DFT results

Within r²SCAN, Ti2V4MoWSi4 (Cm) is found to have a mean bond length at the W site for 14-fold coordination of 2.823 Å and a mean bond length at the Mo site for 14-fold coordination of 2.823 Å.

Ta₂NbW₂Mo₄ (#12) was studied in GGA-PBEsol, where its mean bond length at the W site for 14-fold coordination equals 2.936 Å.